compound  symmetry  case  theory  Seebeck coefficient at 300 K and a carrier concentration of 1e+18 cm⁻³ [μV/K]  Seebeck coefficient at 300 K and a carrier concentration of 1e+19 cm⁻³ [μV/K]  Seebeck coefficient at 300 K and a carrier concentration of 1e+20 cm⁻³ [μV/K]  Seebeck coefficient at 300 K and a carrier concentration of 1e+21 cm⁻³ [μV/K]
Ca2 Cu1 Mg2 P3  P63/mmc, hexagonal  p-type carriers  HSE06 with spin–orbit coupling  492  297  119  14
C6H6AgClN4O4  P-1, triclinic  n-type conduction  HSE06 with spin–orbit coupling  -674  -476  -280  -93